At the rev-vdW-DF2 level, the Sr$_4$Ag (001) surface (I4/m) (thickness t = 8.1 Å) shows a work function of 2.7 eV.